{"formula": "YRu₂Si₂", "sg": "I4/mmm", "xc": "PET-OMat, quasi-harmonic to first order, on a structure that the potential relaxed and DFT didn't", "thermal expansion along c at 300 K by a learned potential [10⁻⁶/K]": 11.2}
{"formula": "Ir5Zn2GeB2", "sg": "P4/mbm", "xc": "a learned potential, quasi-harmonic to first order, on a structure that the potential relaxed and DFT didn't", "thermal expansion along c at 300 K by a learned potential [10⁻⁶/K]": 9.0}